{"compound": "YTi2Rh4Al", "space_group": "R-3m", "method": "r²SCAN", "shortest Rh–Al bond length [Å]": 2.49, "shortest Ti–Rh bond length [Å]": 2.61, "shortest Y–Rh bond length [Å]": 2.89}
{"compound": "V2Ir3Pt", "space_group": "Cmmm", "method": "r²SCAN", "magnetic moment per atom [μB per atom]": 0.24}
{"compound": "triclinic AgMn(IO3)4", "space_group": "P-1, triclinic", "method": "r2SCAN+rVV10", "Mn spin moment magnitude (with SOC) [μB]": 3.25}
{"compound": "cubic TiTaMoRu", "space_group": "F-43m, cubic", "method": "r²SCAN", "bare Drude plasma energy [eV]": 5.84, "lowest bulk plasmon energy [eV]": 10.89, "solar absorptance αs (opaque) [%]": 38, "VLT (10 nm film) [%]": 14, "average interband ε₂ between 800 and 2500 nm": 32}
{"compound": "hexagonal AcAg2Zn3", "space_group": "P6/mmm, hexagonal", "method": "r²SCAN", "imaginary part of the dielectric constant due to interband transitions at 0.5 eV": 67, "imaginary part of the dielectric constant due to interband transitions at 0.75 eV": 56, "imaginary part of the dielectric constant due to interband transitions at 1 eV": 34, "imaginary part of the dielectric constant due to interband transitions at 1.25 eV": 30, "imaginary part of the dielectric constant due to interband transitions at 1.5 eV": 20, "imaginary part of the dielectric constant due to interband transitions at 2 eV": 18}
{"compound": "U2Re3Si5", "space_group": "P4/mnc", "method": "r²SCAN", "magnetic moment per atom [μB per atom]": 0.00}
{"compound": "Mg2Pt3O8", "space_group": "R-3m", "method": "r2SCAN shifted to the HSE06 gap", "ordinary refractive index at 589 nm": 2.41, "nc(589 nm)": 2.28}
{"compound": "tetragonal Cu6MnTaS8", "space_group": "P-4m2, tetragonal", "method": "r²SCAN", "hole effective mass in the ab plane [m₀]": 2.1, "mh* along c [m₀]": 1.1}
{"compound": "tetragonal HgFe2S2", "space_group": "I4/mmm, tetragonal", "method": "r2SCAN+rVV10", "shortest Fe–S bond length [Å]": 2.29, "shortest Hg–S bond length [Å]": 3.64}
{"compound": "monoclinic K2SrMgCl6", "space_group": "P21/c, monoclinic", "method": "r2SCAN+rVV10", "average Bader volume per K atom [Å3]": 21.3, "average Bader volume per Sr atom [Å3]": 18.3, "average Bader volume per Mg atom [Å3]": 5.5, "average Bader volume per Cl atom [Å3]": 34.2}
{"compound": "orthorhombic C14H16CuN6S2", "space_group": "Cmc21, orthorhombic", "method": "HSE", "largest unsigned sphere-projected magnetic moment among copper sites [μB]": 0.73}
{"compound": "tetragonal Bi2CoO6", "space_group": "P42/mnm, tetragonal", "method": "r2SCAN+U", "density of electronic states at εF [per eV per atom]": 0.14}